Calculated properties

formula  space group  case  functional  eQV_zz/h at the ⁷⁵As nucleus [MHz]  spin density integrated over the atom's Voronoi cell [electrons]
zinc-blende GaAs  F-43m  Ga on As's site next to a vacancy of As, charge 0, spin 1/2, about C1 symmetry, nucleus: As with 4 Ga at 2.45 to 2.50 Å, 4.12 Å from the atom with the most spin  r2SCAN on HSE06 geometries  19.7  0.063